Calculated properties

* B1 chromium nitride, N_i: r2SCAN meta-GGA binding energy E_b of one inserted N atom -3.87 eV, volume occupied by a single inserted N atom 10.0 Å^3, change in the cell's net magnetic moment due to a single nitrogen interstitial 0.80 μ_B
* LaNi4Si [Cmmm], interstitial N: DFT-LDA binding energy E_b of one inserted N atom -0.18 eV, volume occupied by a single inserted N atom 10.4 Å^3, change in the cell's net magnetic moment due to a single nitrogen interstitial 0.00 μ_B
* TaW [Fd-3m], interstitial N: r2SCAN meta-GGA (remark: sensitive to the k-mesh) binding energy E_b of one inserted N atom 1.34 eV
* BaNb7O9 [P4/mmm], interstitial N: r2SCAN meta-GGA binding energy E_b of one inserted N atom 1.17 eV, volume occupied by a single inserted N atom 5.3 Å^3, change in the cell's net magnetic moment due to a single nitrogen interstitial 0.41 μ_B